1. amorphous MgSiO3, reaction Si-O + HF → Si-F + H-O of one molecule with one Si-O bond, at one 1.59 Å bond picked for a low transition state, with the attacked Si bonded to 4 O, and the leaving O to 1 Si and 2 Mg at angles of 90° and 135° to the bond: transition-state theory on r²SCAN+rVV10 (remark: not checked against measurements; a learned potential made the glass; other bonds change too; may be several orders of magnitude too high; the search is unsure in glasses with a metal; the highest of 2 saddles; the attacked bond doesn't fully break; counted from a lower form of the glass; no tunnelling or back reaction) log₁₀ of the pseudo-first-order rate constant per bond in s⁻¹, in equilibrium with gas at 1 bar and 25 °C -1.7
2. initially bare Ag(100), after adsorbing 12.0 Cl per nm², 1.33 nm² cell: r²SCAN+rVV10 (remark: a rebuilt layer, which a real surface needn't reach; from a provisional projection) ICOHP(Cl-Ag), mean for added Cl bonded to 4 Ag -0.94 eV, ICOBI bond index of the Cl–Ag bonds, averaged over added Cl with Ag coordination number 4 0.16
3. a-InGaZnO₄, O atom (bonded to 1 In, 2 Ga and 1 Zn; to 1 In and 2 Ga without the defect; 3.91 Å from the defect) at an O vacancy holding one H (charge +1; as H on metal; the missing O was bonded to 1 Ga and 2 Zn; nearest metals Ga at 1.7 Å, Zn at 2.2 Å, Zn at 2.3 Å, Ga at 3.2 Å and Ga at 3.4 Å): HSE06 on r²SCAN geometries (remark: such values missed their lab check; a learned potential made the glass) ¹⁷O quadrupole coupling C_Q (eQV_zz/h) -3.31 MHz
4. H-terminated Si(100)-(2×1), one H per surface dimer atom, bis(cyclopentadienyl)dihydridomolybdenum adsorbed, 1.18 nm² cell, gas at 10 Pa: transition-state theory on rev-vdW-DF2//r²SCAN+rVV10 (remark: not checked against measurements) base-10 logarithm of the equilibrium fractional coverage of the intact adsorbate at 250 °C, without reactions -9.2
5. gaseous F2, name: fluorine: ωB97M-V//ωB97X-D3(BJ) F 2p component of the MO emptied upon vertical ionization 100 %, rms radius of the orbital vacated by ionization without geometry relaxation 1.0 Å
6. elementary step CH₂CHCH* + * → CHCHCH* + H* on Co(0001): optB88-vdW//rev-vdW-DF2 (remark: not checked against measurements) reaction energy with each species adsorbed separately -0.07 eV
7. 2H-tungsten(IV) selenide, substitutional Al impurity at the W site (Al_W): DFT-HSE06 (remark: not checked against measurements) highest stable defect charge state 0.00 e, lowest stable net charge -2 e
8. C₂H₄* dissociation to CH₂CH* + H* on C/Ir(111) with 3.9 C atoms/nm², 1.03 nm² cell: harmonic transition-state theory on rev-vdW-DF2 (remark: this method missed its lab check on clean surfaces' barriers; the search may have missed a lower arrangement of the layer; any barrier to entering the layer is left out) log10 of the reactive sticking probability at 300 °C, assuming no blocking by the layer 0.0
9. bare Mo(110), reaction Ru(tmm)(CO)3 → C7H5O3Ru* + H* (by C-H scission; Ru(tmm)(CO)3 = tricarbonyl(trimethylenemethane)ruthenium), 1.12 nm² cell, gas at 10 Pa: transition-state theory on rev-vdW-DF2//r²SCAN+rVV10 (remark: this method missed its lab check on sticking probabilities; with estimated vibrations) log10(k_−1/s⁻¹) for the reverse step at 250 °C 5.4, log10 of the reactive sticking coefficient at 250 °C 0.0
10. zinc-blende aluminium arsenide (F4̄3m, no. 216), substitutional P impurity at the Al site (P_Al), neutral, 1e20 defects/cm³: HSE06 (partly with r²SCAN force constants) + T-matrix and Boltzmann transport (remark: the same calculation in r2SCAN missed its lab check; from a small supercell, whose images affect the defect strongly; the force constants are rough) κ_L (300 K, defect mass perturbation only) 99.2 W m⁻¹ K⁻¹, phonon thermal conductivity at 300 K with defect-induced force-constant changes but no mass difference 25.1 W m⁻¹ K⁻¹
11. F-terminated α-Al₂O₃(0001) (10.2 F/nm²), reaction Al* + F* + Sn(acac)2(g) → Al(acac)* + SnF(acac)(g) at a top Al atom (originally bonded to 3 F and 3 O), in a rebuilt form of the surface, 1.37 nm² cell: r²SCAN+rVV10 (remark: not checked against measurements; the starting site has a lower form; the surface has many rebuilt forms, and lower ones may exist) ΔE_rxn for the ligand-uptake step -1.88 eV
12. bare Ru(0001), surface Ru atom (bonded to 9 Ru, and to Cl and Al of the adsorbate; level with the adsorbate-free surface's top heavy atom) beside reacted AlCl3 (split into AlCl2 (on Ru) and Cl (on Ru)), coverage 0.99 per nm²: r²SCAN ΔSCF on r²SCAN+rVV10 geometries (remark: its lab check passed, but had no case like this; other products may be lower) Ru 3d5/2 BE (vs. E_F, one-point calibration to experiment) 279.79 eV, Ru 3d5/2 BE shift from the substrate signal -0.20 eV, Ru 3d5/2 CLS in the initial-state approximation, relative to the substrate peak -0.16 eV, relaxation contribution to the Ru 3d5/2 chemical shift with respect to the substrate peak -0.04 eV